Calculated properties

Ca2Au17 (space group R-3m) by r2SCAN → NN Au–Au separation 2.75 Å, shortest Ca–Au distance 3.29 Å
La2ZnSn (space group P21/m) by r2SCAN → mean atomic volume 30.3 Å^3/atom
Mn3Co (space group Immm) by r2SCAN → spectral position of the reflectivity minimum 740 nm, reflectivity at the dip wavelength 49 %
Sr3PdIrO6 (space group C2/c) by r2SCAN → shortest Ir–O distance 2.01 Å, shortest Pd–O distance 2.05 Å, shortest Sr–O distance 2.49 Å
Rb2ZrTe3 (space group C2/c) by r²SCAN+rVV10 → mean atomic volume 40.9 Å^3/atom
CsAgSe (space group Cmcm) by r²SCAN with spin–orbit coupling → valence-band spin-splitting energy 0.00 meV, linear-in-k valence-band spin-splitting parameter 0.00 eV Å, conduction-band spin splitting 0.00 meV, conduction-band spin-splitting coefficient α 0.00 eV Å
LuCd3 (space group Cmcm) by r2SCAN → bulk modulus 66 GPa
Pd12Au6In (space group R-3) by r2SCAN → calculated band-gap energy (incl. SOC) 0.00 eV
C10H21NO7Zn (space group P-1) by r²SCAN with spin–orbit coupling → valence-band spin-splitting energy 0.00 meV, linear-in-k valence-band spin-splitting parameter 0.00 eV Å, conduction-band spin splitting 0.00 meV, conduction-band spin-splitting coefficient α 0.00 eV Å
Ba2InF8 (space group P-1) by r2SCAN → average partial charge on barium by Bader partitioning 1.75 e, average partial charge on indium by Bader partitioning 2.18 e, average partial charge on fluorine by Bader partitioning -0.71 e
MgNiCo3O8 (space group R-3m) by r²SCAN+U → effective mass of electrons 1.40 mₑ
Ca4Au2Ge (space group R-3m) by r2SCAN → free-carrier plasma frequency 3.14 eV, square root of the mean-square Fermi velocity 5.92 ×10⁵ m/s, ρ0λ product 30.7 ×10⁻¹⁶ Ω m², minimum unscreened plasma frequency 3.07 eV, ωp,max 3.27 eV, resistivity–mean free path product along the best axis 28.5 ×10⁻¹⁶ Ω m²